r2SCAN+rVV10 with HSE06 band edges predicts that the orthorhombic BaSiO3(001)/zircon-type NbBO4(110) heterojunction has a VBM of BaSiO3 relative to NbBO4 of 0.91 eV and a CBM of BaSiO3 relative to NbBO4 of 3.07 eV. r2SCAN+rVV10 predicts that Co(0001) on BeO(11−20) (wurtzite structure) (remark: this method failed a lab check: a work of adhesion's change between two substrates) has a work of separation W_sep of 0.82 J m-2, a work of adhesion (capped at twice the metal surface energy) of 0.82 J m-2 and a wetting angle θ of 133 deg.